Simulation summary

| Crystal | Space group | System | Theory | Remark | Result |
|---|---|---|---|---|---|
| a Ge dangling bond (backed by two Ge and one Si) with added F near the interface of SiO2 on relaxed Si0.25Ge0.75(001) | - | 0.5 Å into the Si0.25Ge0.75 from interface 2 | HISS | one site in one model; the site was built around H, so may be tight; a lower structure may be missing; not checked against measurements | reaction energy ΔE of passivation by atom exchange with F₂ molecules, for a Fermi level in the middle of the Si₀.₂₅Ge₀.₇₅ band gap (ΔE < 0 if exothermic) -3.99 eV; ΔEr of passivation by HF releasing 1/2 H₂ (ΔEr < 0 exothermic), EF = midgap of Si₀.₂₅Ge₀.₇₅ -0.95 eV |
| amorphous oxide with a metal composition of In:Ga:Zn = 2:3:1 | - | O atom (bonded to 2 Ga and 1 Zn; 2.62 Å from the defect) at an O vacancy (charge 0; the missing O was bonded to 1 In and 2 Ga; nearest metals In at 1.6 Å, Ga at 1.8 Å, Ga at 2.1 Å, In at 2.9 Å and In at 3.6 Å) | DFT (r2SCAN) | such values missed their lab check; a learned potential made the glass | electric quadrupole coupling constant C_Q of the O-17 nucleus -3.87 MHz; electric field gradient asymmetry parameter 0.77 |
| amorphous Ga-Zn oxide (Ga:Zn = 1:1) | - | Zn atom (bonded to 4 O; 2.23 Å from the defect) at an O vacancy (charge +2; the missing O was bonded to 2 Ga and 2 Zn; nearest metals Ga at 1.9 Å, Zn at 2.2 Å, Zn at 2.3 Å, Ga at 3.3 Å and Zn at 3.6 Å) | DFT (r2SCAN) | not checked against measurements; a learned potential made the glass; includes a lasting rearrangement of the glass; without the cell's charged background, about 0.2 eV higher per unit of positive charge; with the core hole its sign may differ | initial-state Zn 1s core-level binding energy shift relative to the Zn average in the defect-free film 0.50 eV; initial-state contribution to the Zn 1s binding energy shift, referenced to the same atom with no defect present 0.26 eV |
| interstitial Zn near the a-SiO₂/a-InGaZnO₄ interface (model 2) | - | d = 0.7 Å from interface 1 into a-SiO₂, bonding: 4 O (q = +2), 4 O (q = 0) | hybrid DFT (HSE06) | one site in one model; one charge is only metastable; includes a wider rearrangement of the stack; this method missed its lab check; includes rebonding | vertical defect level above the valence band edge of amorphous InGaZnO₄, charge state +1 to +2 1.12 eV; relaxation energy after the vertical transition from charge +1 to +2 2.26 eV; ΔQ between the relaxed geometries of charge states +2 and +1 21.5 amu^½ Å |
| 4H-carborundum | - | F–Sc defect pair (Fᵢ–Sc_Si), 4H polytype, charge +1, spin 1/2, on the quasi-cubic site of Si, about Cs symmetry, nucleus: F with 1 C at 1.45 Å and 1 Sc at 1.88 Å, part of the defect, 2.48 Å from the atom with the most spin | r2SCAN on HSE06 geometries | in a test radical the isotropic part was over 25% off the all-electron value | isotropic part of the fluorine-19 hyperfine coupling 100 MHz; anisotropic ¹⁹F hyperfine constant b (A∥ = a + 2b) 24.2 MHz |
| tantalum aluminum carbide (Ta₂AlC) | P6₃/mmc | migration of the N interstitial, along [001], the slowest diffusion direction | r2SCAN + harmonic transition-state theory | not checked against measurements; one saddle of the network is mostly a move of host atoms, with an assumed prefactor | log10 diffusivity (m²/s, T = 100 °C) -93.0; log10 diffusivity (m²/s, T = 400 °C) -53.8; log10 diffusivity (m²/s, T = 800 °C) -35.7; diffusion Ea (local Arrhenius slope, 400 °C) 6.51 eV; log10 D0 (D0 in m²/s, T = 400 °C) -5.1 |
| In₂O₃ in the amorphous state | - | In atom (bonded to 6 O; 3.15 Å from the defect) at interstitial H (charge +1; as a hydroxyl; nearest metals In at 2.5 Å, In at 2.6 Å, In at 2.7 Å, In at 2.8 Å and In at 2.9 Å) | DFT (r2SCAN) | not checked against measurements; a learned potential made the glass; without the cell's charged background, about 0.2 eV higher per unit of positive charge; with the core hole its sign may differ | initial-state In 1s core-level binding energy shift relative to the In average in the defect-free film 0.30 eV; initial-state contribution to the In 1s binding energy shift, referenced to the same atom with no defect present 0.16 eV |
| m-zirconium oxide | - | Ti substitutional on Zr, charge -1, spin 1/2, about C1 symmetry, nucleus: O with 3 Zr at 2.13 to 2.25 Å and 1 Ti at 2.20 Å, 2.2 Å from the atom with the most spin | r2SCAN on HSE06 geometries | - | ¹⁷O NQCC -0.53 MHz; net unpaired spin inside the atomic Voronoi polyhedron 0.009 electrons |
| hafnium zirconate (HfZrO₄) | Pc | Y–C defect pair (Y_Zr–C_O), polar orthorhombic phase, Hf and Zr in alternate (001) planes, charge 0, spin 1/2, on the O site with 2 Hf and 1 Zr at a mean 2.11 Å, about C1 symmetry, nucleus: O with 1 C at 1.42 Å, 2 Hf at 2.10 to 2.88 Å and 1 Zr at 2.19 Å, 1.42 Å from the atom with the most spin | hybrid DFT (HSE06) | this charge is never the stable one | isotropic hyperfine parameter a for ¹⁷O -15.1 MHz; axial component of the ¹⁷O hyperfine tensor, (A∥ − A_iso)/2 -23.0 MHz; ¹⁷O NQCC -6.86 MHz; asymmetry parameter η 0.39; net unpaired spin inside the atomic Voronoi polyhedron 0.133 electrons; l = 0 projected spin population in the atom's PAW sphere 0.002 electrons |
| Si₃H₈* dissociation into SiH₃SiH₂SiH₂* and H* on Si-terminated Mo₃Si(110) with 17.0 preadsorbed O atoms per nm² | - | slab cell with a surface area of 1.35 nm² | r2SCAN+rVV10//rev-vdW-DF2 | the same calculation in rev-vdW-DF2 missed its lab check on clean surfaces' barriers; the surface itself rearranges; the layer rearranges into a lower form than its reference; an adsorbed state may be short-lived; it may split as it lands; the layer has a lower arrangement that the search missed; counts from the reactant's rearranged layer; the top may be too high, as its layer is in a higher form than the reactant's; the search may have missed a lower arrangement of the layer; may include a further rebuilding of the surface; a lower path, on which other bonds change too, may exist | Ea from the adsorbed reactant 1.20 eV |
| clean monoclinic HfO₂(1̄11) slab | - | surface Hf atom (bonded to 6 O, and to N of the adsorbate; 1.1 Å below the adsorbate-free surface's top heavy atom) beside intact adsorbed HNMe2, surface coverage 0.76 nm⁻² | HSE06 ΔSCF on r2SCAN+rVV10 geometries | its lab check passed, but had no case like this; its calibration, in a metal, may not carry over; less sure for a transition metal in a compound | binding energy Eb of the hafnium 4f7/2 level with respect to the vacuum level of the surface without adsorbates (calibrated to one measured line) 21.73 eV |
| reaction cyclo[CH(O)CHCHCHCH]* → (Cp)* + O* on Rh(111) precovered with 9.9 O per nm² | - | slab cell with a surface area of 1.01 nm² | r2SCAN+rVV10//rev-vdW-DF2 | the same calculation in rev-vdW-DF2 missed its lab check on clean surfaces' barriers; the layer rearranges into a higher form than its reference, and a lower one may exist; the search may have missed a lower arrangement of the layer; the slab's lower magnetic state isn't used | reverse Ea relative to isolated adsorbed products 1.98 eV |
| freestanding ZrO₂ membrane with (1̄11) faces and 6 cation layers, derived from the monoclinic P21/c polymorph | - | with 2 H2O taken up on each face, doped with 1 Ti for Zr per 44 Å² cell, dopants in the second cation layer | LDA on r2SCAN+rVV10 geometries | not checked against measurements; sensitive to the arrangement of H | ΔE_vac(doped) − ΔE_vac(undoped) with ΔE_vac taken as dopant-side face minus far face 0.19 eV |
| loss of N(CH₃)₂ from Al(N(CH₃)₂)2(EtCp)* to give Al(N(CH₃)₂)(EtCp)* and N(CH₃)₂* on the mixed Al/Co termination of CoAl(110) | - | - | optB88-vdW//rev-vdW-DF2 | the same calculation in rev-vdW-DF2 missed its lab check; an adsorbate's ring lies on the surface, and has nearly left its metal | Ea from the adsorbed reactant 0.99 eV |
| amorphous indium gallium oxide with an atomic In:Ga ratio of 2:1 | - | O atom (bonded to 2 In and 1 Ga; 3.61 Å from the defect) at an O vacancy (charge 0; the missing O was bonded to 2 In and 2 Ga; nearest metals In at 1.8 Å, Ga at 1.8 Å, In at 2.1 Å, Ga at 2.3 Å and Ga at 3.7 Å) | DFT (r2SCAN) | such values missed their lab check; a learned potential made the glass | electric quadrupole coupling constant C_Q of the O-17 nucleus 4.73 MHz; electric field gradient asymmetry parameter 0.57 |
| trinickel silicide (Ni₃Si) | Pm3̄m | vanadium interstitial defect | RPBE on r2SCAN geometries | not checked against measurements; it pushes an atom of Ni off its site | V defect formation energy (reference: elemental bulk V) 3.46 eV |
| amorphous indium gallium oxide with an atomic In:Ga ratio of 1:5 | - | O atom (bonded to 4 Ga at 1.95 to 2.11 Å), quenched, defect-free, sample ID 5 | LAK on r2SCAN geometries | such values missed their lab check; a learned potential made the glass | electric quadrupole coupling constant C_Q of the O-17 nucleus 2.77 MHz |
| substitutional Ti on the Al sublattice at the NiAl(110)/bilayer graphene coincidence interface | - | solute at the most open Al position (substitutional), 1.04 nm² per solute, 9:20 matched surface cells, 30° in-plane twist, 0.8% and -1.2% strain on graphene | r2SCAN+rVV10 | not checked against measurements; an idealized interface, with no sites tried inside the graphene | energy change on moving the solute from a substitutional site in bulk NiAl to the segregation site 0.04 eV |
| amorphous In-Ga-Zn oxide (In:Ga:Zn = 4:1:1) | - | Ga atom (bonded to 4 O; 2.97 Å from the defect) at interstitial H (charge -1; as H on metal; nearest metals In at 1.8 Å, Zn at 2.0 Å, In at 2.6 Å, Ga at 3.0 Å and Ga at 3.2 Å) | DFT (r2SCAN) | such values missed their lab check; a learned potential made the glass; usually not the lowest form at this charge | ⁷¹Ga QCC (C_Q) 13.8 MHz; electric field gradient asymmetry parameter 0.48 |
| the aqueous cleavage of the Al-N bond of Al(OH)2(H2O)-NHAl(OH)2(H2O) (a cluster model of AlN) by water (helped by NH3) | - | 3 further explicit waters, etchant at 1 mol/L, hydrolysis | B3LYP-D4/C-PCM | this method missed its lab check; the metal has fewer neighbors than in many solids, so may react far more easily than its film; the metal may hold too few waters; ωB97M-V's barriers on metals are below measured ones; forms with a further bridge, which can be much lower, were left out | free-energy increase ΔG at 25 °C between the two states identified by ωB97M-V as setting the barrier 54.6 kJ mol⁻¹ |
| carbon (C) | Fd3̄m | Be–Be defect pair (Be_C–Be_C), lowest-energy configuration for each charge state | DFT (r2SCAN) | - | lowest principal value of the force dipole tensor at defect charge q = -2, Fermi level at the top of the valence band (positive when it dilates the crystal) 5.2 eV; intermediate principal value of the elastic dipole tensor (positive = expansive) for charge state -2, Fermi level at the VBM 29.8 eV; elastic dipole tensor, max. principal value (q = -2, EF at VBM, > 0 for expansion) 29.8 eV |
| zinc-blende GaAs | F-43m | vanadium (V, which isn't a vacancy) on Ga's site, charge 0, spin 1, about Td symmetry, nucleus: As with 4 Ga at 2.45 to 2.46 Å, 6.18 Å from the atom with the most spin, mean of 12 alike | PBEsol on HSE06 geometries | - | ⁷⁵As nuclear quadrupole coupling constant 2.36 MHz; net unpaired spin inside the atomic Voronoi polyhedron -0.003 electrons |
| Ga7AlAs8 | F-43m | interstitial Pt, an ordered alloy | r2SCAN with HSE06 band edges | a lower state may be missing; spin-orbit coupling matters here, and is left out; less sure for a partly filled d or f shell | (1+/0) charge transition level above the VBM 0.16 eV; (1+/0) charge transition level below the CBM 1.33 eV |
| InGaZnO₄ in the amorphous state | - | O atom (bonded to 2 In, 1 Ga and 1 Zn; 2.90 Å from the defect) at interstitial H (charge -1; as H on metal; nearest metals Zn at 1.6 Å, In at 1.9 Å, Zn at 2.5 Å, Ga at 3.5 Å and Ga at 3.5 Å) | DFT (r2SCAN) | not checked against measurements; a learned potential made the glass; usually not the lowest form at this charge; without the cell's charged background, about 0.2 eV higher per unit of positive charge; with the core hole its sign may differ | initial-state O 1s core-level binding energy shift relative to the O average in the defect-free film 0.65 eV; initial-state contribution to the O 1s binding energy shift, referenced to the same atom with no defect present 0.05 eV |
| gaseous HfEt | - | name: ethylhafnium | binary-encounter-Bethe (BEB) theory on G0W0 levels//ωB97X-D3(BJ) | not checked against measurements | total electron impact ionisation cross-section at 50 eV 13.7 Å²; total electron impact ionisation cross-section at 70 eV 13.5 Å²; total electron impact ionisation cross-section at 100 eV 12.5 Å²; total electron impact ionisation cross-section at 200 eV 9.37 Å²; total electron impact ionisation cross-section at 500 eV 5.29 Å²; total electron impact ionisation cross-section at 1000 eV 3.16 Å² |
| gaseous IrO2I | - | name: iododioxoiridium | G0W0@ωB97X-D3(BJ)//ωB97X-D3(BJ) | not checked against measurements | binding energy of occupied level 7 counted down from the HOMO, degenerate levels counted once 13.8 eV; binding energy of occupied level 8 counted down from the HOMO, degenerate levels counted once 14.3 eV; binding energy of occupied level 9 counted down from the HOMO, degenerate levels counted once 15.8 eV; binding energy of occupied level 10 counted down from the HOMO, degenerate levels counted once 16.4 eV; binding energy of occupied level 11 counted down from the HOMO, degenerate levels counted once 16.8 eV; binding energy of occupied level 12 counted down from the HOMO, degenerate levels counted once 21.9 eV |
| diamond cubic elemental silicon | Fd3̄m | S–Pt defect pair (S_Si–Pt_Si), charge 0, spin 1, about C3v symmetry, nucleus: Si with 4 Si at 2.35 to 2.36 Å, 6.05 Å from the atom with the most spin, mean of 3 alike | hybrid DFT (HSE06) | the ground state is unsure; sensitive to the k-mesh; rough, as it's sensitive to the k-mesh; the isotropic part lacks core polarization | weakest principal silicon-29 hyperfine coupling -4.22 MHz; middle principal silicon-29 HFC value by magnitude -4.31 MHz; ²⁹Si A-tensor eigenvalue of greatest magnitude -6.90 MHz |
| Al(C2H5)2F adsorbed on Al-terminated Ni2Al3(10-11) | - | - | detailed balance with unit sticking on RPBE//rev-vdW-DF2 | the same calculation in rev-vdW-DF2 missed its lab check on binding energies | log10 k_des (s⁻¹) at 200 °C 7.3; log10 k_des (s⁻¹) at 300 °C 9.1; log10 k_des (s⁻¹) at 400 °C 10.4 |
| (101) surface of α-cristobalite SiO₂ with a single-silanol density of 4.9 nm⁻² | - | surface O atom (bonded to Si, and to V of the adsorbate; 0.1 Å above the adsorbate-free surface's top heavy atom) beside the adsorbed product of the step O-VOCl2* + NH3 → O-VOCl(NH2)* + HCl (earlier: VOCl3 binds at O-H and loses Cl as HCl), surface coverage 0.61 nm⁻² | r2SCAN ΔSCF on r2SCAN+rVV10 geometries | its lab check passed, but had no case like this; the product may have lower forms | binding energy Eb of the oxygen 1s level with respect to the vacuum level of the surface without adsorbates (calibrated to one measured line) 537.52 eV; O 1s core-level shift with respect to the substrate line -0.45 eV; initial-state contribution to the substrate-referenced oxygen 1s binding-energy shift 0.42 eV; final-state (screening) contribution to the O 1s binding energy shift from the substrate line -0.87 eV |
| α-aluminium oxide | R3̄c | Cu–C defect pair (Cuᵢ–C_O), charge +1, spin 1, about C1 symmetry, nucleus: Al with 5 O at 1.84 to 2.10 Å and 1 C at 1.97 Å, 1.97 Å from the atom with the most spin | DD-PBE0 on HSE06 geometries | the isotropic part lacks core polarization | ²⁷Al isotropic hyperfine coupling constant 15.7 MHz; ²⁷Al dipolar hyperfine coupling b (A∥ = a_iso + 2b) 3.54 MHz |
| amorphous indium zinc oxide with an atomic In:Zn ratio of 1:2 | - | O atom (bonded to 3 In and 1 Zn; 3.90 Å from the defect) at interstitial H (charge +1; as a hydroxyl; nearest metals Zn at 2.4 Å, Zn at 2.4 Å, Zn at 2.5 Å, Zn at 2.6 Å and In at 2.8 Å) | LAK on r2SCAN geometries | such values missed their lab check; a learned potential made the glass | electric quadrupole coupling constant C_Q of the O-17 nucleus -1.72 MHz |
| ZrF₄ (amorphous) | - | reaction Zr(PMe3)* + 4 F* → Zr vacancy + ZrF4(PMe3)(g) at a top Zr atom (originally bonded to 6 F), 1.39 nm² slab cell | ωB97M-V//r2SCAN+rVV10 | not checked against measurements; one site of one small amorphous model | ΔE_des of the etch product 3.53 eV |